transition-state theory on PBEsol predicts that a single Cu adatom at a B step (with a triangular microfacet) of Rh(111) (remark: the same calculation in r2SCAN+rVV10 missed its lab check on barriers; the prefactor is assumed, and may be tenfold off) has an exchange-mediated step-descent rate per path, 25 °C of 2.6 s⁻¹, an exchange-mediated step-descent rate per path, 100 °C of 640 s⁻¹, an exchange-mediated step-descent rate per path, 250 °C of 340000 s⁻¹ and an exchange-mediated step-descent rate per path, 400 °C of 1.1e+07 s⁻¹. transition-state theory on r²SCAN+rVV10 with PBEsol's prefactor predicts that a single Cu adatom at an A step (with a square microfacet), with Ru in every second site of its edge, of Cu(111) (remark: this method missed its lab check on barriers; the added element's arrangement is assumed; the prefactor is assumed, and may be tenfold off; only a scale, as the barrier is under 3 kT) has an exchange-mediated step-descent rate per path, 25 °C of 1.6e+11 s⁻¹, an exchange-mediated step-descent rate per path, 100 °C of 2.7e+11 s⁻¹, an exchange-mediated step-descent rate per path, 250 °C of 4.7e+11 s⁻¹ and an exchange-mediated step-descent rate per path, 400 °C of 6.5e+11 s⁻¹. transition-state theory on RPBE with r²SCAN+rVV10's prefactor predicts that a single Ir adatom at a B-type step on Ir(111) with Sn in every other edge site (remark: the same calculation in r2SCAN+rVV10 missed its lab check on barriers; the adatom is metastable, as it's lower once it enters or rearranges the surface; the added element's arrangement is assumed; the prefactor is assumed, and may be tenfold off) has an exchange-mediated step-descent rate per path, 25 °C of 3.1e+07 s⁻¹, an exchange-mediated step-descent rate per path, 100 °C of 2.9e+08 s⁻¹, an exchange-mediated step-descent rate per path, 250 °C of 3.7e+09 s⁻¹ and an exchange-mediated step-descent rate per path, 400 °C of 1.5e+10 s⁻¹. transition-state theory on r²SCAN+rVV10 with PBEsol's prefactor gives a lone Ru adatom at a B step of Ru(0001) whose edge carries Sn in every third site, the step having a triangular microfacet (remark: this method missed its lab check on barriers; the program warned about an electronic state; functionals disagree on its spin; the slab's magnetism may be an artefact; the added element's arrangement is assumed; the prefactor is assumed, and may be tenfold off) an exchange-mediated step-descent rate per path, 25 °C of 1.9e+06 s⁻¹, an exchange-mediated step-descent rate per path, 100 °C of 3.5e+07 s⁻¹, an exchange-mediated step-descent rate per path, 250 °C of 9.5e+08 s⁻¹ and an exchange-mediated step-descent rate per path, 400 °C of 6e+09 s⁻¹.